Sc3Ir5B2 [P4/mbm] by DFT (r2SCAN) -> states at the Fermi level per eV per atom of its element (Sc 3d) 0.086, states at the Fermi level per eV per atom of its element (Ir 5d) 0.15, states at the Fermi level per eV per atom of its element (B 2p) 0.065
iron pernitride (FeN$_{2}$) [Pnnm] by DFT (r2SCAN) -> states at the Fermi level per eV per atom of its element (Fe 3d) 0.45, states at the Fermi level per eV per atom of its element (N 2p) 0.087
TiCu$_{2}$ [Cmcm] by DFT (r2SCAN) -> states at the Fermi level per eV per atom of its element (Ti 3d) 0.61, states at the Fermi level per eV per atom of its element (Cu 3d) 0.050
CaGaAs [Cmcm] by DFT (r2SCAN) -> states at the Fermi level per eV per atom of its element (Ca 3d) 0.036, states at the Fermi level per eV per atom of its element (Ga 4s) 0.021, states at the Fermi level per eV per atom of its element (Ga 4p) 0.031, states at the Fermi level per eV per atom of its element (As 4s) 0.00, states at the Fermi level per eV per atom of its element (As 4p) 0.021
Ba$_{5}$La$_{3}$Ga$_{4}$O$_{16}$ [P1] by DFT (r2SCAN) -> states at the Fermi level per eV per atom of its element (Ba 5d) 0.031, states at the Fermi level per eV per atom of its element (La 5d) 0.023, states at the Fermi level per eV per atom of its element (La 4f) 0.028, states at the Fermi level per eV per atom of its element (Ga 4s) 0.001, states at the Fermi level per eV per atom of its element (Ga 4p) 0.006, states at the Fermi level per eV per atom of its element (O 2p) 0.70
CaSbSe$_{2}$F [P4/nmm] by r2SCAN+rVV10 -> states at the Fermi level per eV per atom of its element (Ca 3d) 0.001, states at the Fermi level per eV per atom of its element (Sb 5s) 0.004, states at the Fermi level per eV per atom of its element (Sb 5p) 0.024, states at the Fermi level per eV per atom of its element (Se 4p) 0.007, states at the Fermi level per eV per atom of its element (F 2p) 0.00
Sc$_{3}$CrMn$_{8}$ [P1] by DFT (r2SCAN) -> states at the Fermi level per eV per atom of its element (Sc 3d) 0.70, states at the Fermi level per eV per atom of its element (Cr 3d) 0.47, states at the Fermi level per eV per atom of its element (Mn 3d) 0.50
Mg2Rh4InGe [P4/mmm] by DFT (r2SCAN) -> states at the Fermi level per eV per atom of its element (Rh 4d) 0.28, states at the Fermi level per eV per atom of its element (In 5s) 0.037, states at the Fermi level per eV per atom of its element (In 5p) 0.12, states at the Fermi level per eV per atom of its element (Ge 4s) 0.024, states at the Fermi level per eV per atom of its element (Ge 4p) 0.14
Sr2In3Ga5 [P-4m2] by DFT (r2SCAN) -> states at the Fermi level per eV per atom of its element (Sr 4d) 0.14, states at the Fermi level per eV per atom of its element (In 5s) 0.034, states at the Fermi level per eV per atom of its element (In 5p) 0.20, states at the Fermi level per eV per atom of its element (Ga 4s) 0.051, states at the Fermi level per eV per atom of its element (Ga 4p) 0.17
Ta$_{6}$Mo [C2/m] by DFT (r2SCAN) -> states at the Fermi level per eV per atom of its element (Ta 5d) 0.92, states at the Fermi level per eV per atom of its element (Mo 4d) 0.62
Ba$_{2}$LaYS$_{4}$ [P2/m] by r2SCAN+rVV10 -> states at the Fermi level per eV per atom of its element (Ba 5d) 0.53, states at the Fermi level per eV per atom of its element (La 5d) 0.76, states at the Fermi level per eV per atom of its element (La 4f) 0.12, states at the Fermi level per eV per atom of its element (Y 4d) 0.67, states at the Fermi level per eV per atom of its element (S 3p) 0.049
RbCuScS3 [Cmcm] by DFT (r2SCAN) -> states at the Fermi level per eV per atom of its element (Cu 3d) 0.88, states at the Fermi level per eV per atom of its element (Sc 3d) 0.11, states at the Fermi level per eV per atom of its element (S 3p) 0.65
ordered VW$_{2.5}$Mo$_{2.5}$ [C2/m] by DFT (r2SCAN) -> states at the Fermi level per eV per atom of its element (V 3d) 0.56, states at the Fermi level per eV per atom of its element (W 5d) 0.32, states at the Fermi level per eV per atom of its element (Mo 4d) 0.33
AgAu6Sb [Fmmm] by DFT (r2SCAN) -> states at the Fermi level per eV per atom of its element (Ag 4d) 0.050, states at the Fermi level per eV per atom of its element (Au 5d) 0.078, states at the Fermi level per eV per atom of its element (Sb 5s) 0.046, states at the Fermi level per eV per atom of its element (Sb 5p) 0.42
Pt$_{3}$B [P222$_{1}$] by DFT (r2SCAN) -> states at the Fermi level per eV per atom of its element (Pt 5d) 0.47, states at the Fermi level per eV per atom of its element (B 2p) 0.16
Mg2Pd3Au2 [C2/m] by DFT (r2SCAN) -> states at the Fermi level per eV per atom of its element (Pd 4d) 0.29, states at the Fermi level per eV per atom of its element (Au 5d) 0.079
VNiPt$_{2}$ [Pmmn] by DFT (r2SCAN) -> states at the Fermi level per eV per atom of its element (V 3d) 0.86, states at the Fermi level per eV per atom of its element (Ni 3d) 0.77, states at the Fermi level per eV per atom of its element (Pt 5d) 0.28
Ni$_{5}$GaSe$_{8}$ [F$\bar{4}$3m] by DFT (r2SCAN) -> states at the Fermi level per eV per atom of its element (Ni 3d) 0.41, states at the Fermi level per eV per atom of its element (Ga 4s) 0.009, states at the Fermi level per eV per atom of its element (Ga 4p) 0.031, states at the Fermi level per eV per atom of its element (Se 4p) 0.32
CaLaMg$_{2}$Sn$_{2}$ [P$\bar{3}$m1] by DFT (r2SCAN) -> states at the Fermi level per eV per atom of its element (Ca 3d) 0.36, states at the Fermi level per eV per atom of its element (La 5d) 1.03, states at the Fermi level per eV per atom of its element (La 4f) 0.071, states at the Fermi level per eV per atom of its element (Sn 5s) 0.012, states at the Fermi level per eV per atom of its element (Sn 5p) 0.12
Rh$_{2}$Zn$_{5}$ [R$\bar{3}$m] by DFT (r2SCAN) -> states at the Fermi level per eV per atom of its element (Rh 4d) 0.24, states at the Fermi level per eV per atom of its element (Zn 3d) 0.007
AuSb$_{2}$As$_{2}$ [C2/m] by r2SCAN+rVV10 -> states at the Fermi level per eV per atom of its element (Au 5d) 0.091, states at the Fermi level per eV per atom of its element (Sb 5s) 0.050, states at the Fermi level per eV per atom of its element (Sb 5p) 0.27, states at the Fermi level per eV per atom of its element (As 4s) 0.029, states at the Fermi level per eV per atom of its element (As 4p) 0.31
Ti$_{9}$Te$_{16}$ [P2/m] by r2SCAN+rVV10 -> states at the Fermi level per eV per atom of its element (Ti 3d) 1.09, states at the Fermi level per eV per atom of its element (Te 5s) 0.007, states at the Fermi level per eV per atom of its element (Te 5p) 0.14
La2ScAu4Al3 [P-4m2] by DFT (r2SCAN) -> states at the Fermi level per eV per atom of its element (La 5d) 1.07, states at the Fermi level per eV per atom of its element (La 4f) 0.11, states at the Fermi level per eV per atom of its element (Sc 3d) 0.95, states at the Fermi level per eV per atom of its element (Au 5d) 0.080, states at the Fermi level per eV per atom of its element (Al 3p) 0.48
Sr$_{2}$Pt$_{3}$Ga$_{4}$Al [P$\bar{4}$m2] by DFT (r2SCAN) -> states at the Fermi level per eV per atom of its element (Sr 4d) 0.44, states at the Fermi level per eV per atom of its element (Pt 5d) 0.29, states at the Fermi level per eV per atom of its element (Ga 4s) 0.048, states at the Fermi level per eV per atom of its element (Ga 4p) 0.49, states at the Fermi level per eV per atom of its element (Al 3p) 0.26